crystal  symmetry  theory  remark  formation energy from the elements [eV/atom]  expt.
InB5N6  Amm2  PET-OMat-S (machine-learned potential)  doubtful: it includes the strain energy of another functional's geometry  -0.56  -
Sr2CuSbO6  Fm-3m  DFT (PBE)  doubtful: it includes the strain energy of another functional's geometry  -1.75  -
ReNBr  P-6m2  rVV10  -  0.48  -
Al5P3As2  R3m  DFT (PBE)  -  -0.58  -
Na2Li2OTe  R-3m  DFT (PBE)  -  -0.88  -
Li4NiF7  F-43m  DFT (r2SCAN)  doubtful: it includes the strain energy of another functional's geometry  -2.65  -
AuCu  Pm-3m  DFT (LDA)  doubtful: it includes the strain energy of another functional's geometry  0.01  AuCu (phase not stated): formation enthalpy = -4.46 kcal/mol (298.15 K)
RuMn2Pd  P4/mmm  DFT (PBEsol)  -  0.00  -
GePb4  R-3m  DFT (PBEsol)  -  0.32  -
ZrTi3Si3Ge  Pm  PET-OMAD-S (machine-learned potential)  -  -0.84  -
C15 NbCo2  Fd-3m  PET-OMat-S (machine-learned potential)  -  -0.15  formation enthalpy = -13.7 kcal/mol (298 K)
Sc2CuSnN4  P-6m2  DFT (PBEsol)  -  -0.60  -
Hf6WGa2  P-62m  DFT (PBEsol)  -  -0.21  -
Nb2Ru3Co3  P-4m2  DFT (LDA)  doubtful: it includes the strain energy of another functional's geometry  -0.18  -
InAl4N5  R3m  SevenNet-0 (machine-learned potential)  -  -1.06  -
La2CuZrS6  Fm-3m  SevenNet-0 (machine-learned potential)  -  -1.29  -
FeAs  Fm-3m  WC  not the ground state; doubtful: it includes the strain energy of another functional's geometry  0.22  FeAs (westerveldite, Pnma): formation enthalpy = -43.51 kJ/mol, or -0.2255 eV/atom (298.15 K)
ZrN  P63/mmc  DFT (PBE)  doubtful  -1.71  ZrN (Fm-3m): formation enthalpy = -364.91 kJ/mol (298 K)
CoRuSi4  I4_1/amd  PW91  doubtful: it includes the strain energy of another functional's geometry  -0.31  -
B4N3As  P-6m2  PET-OMat-S+D3(BJ) (machine-learned potential)  -  0.20  -
HfWO5  I4mm  revPBE  doubtful: it includes the strain energy of another functional's geometry  -2.44  -
Ag2BC2  I4/mmm  DFT (PBEsol)  -  1.22  -
Na2V3S6Te  P-62m  PET-MAD-S 1.6 (machine-learned potential)  -  -1.13  -
BaCa2Fe6O12  P-6  PBE+U  -  -2.15  -